Computed values

Ti6Bi2P in #189, (10-10) surface plane, 18.8 Å slab / HSEsol+SOC / computed band-gap energy: 0.0 eV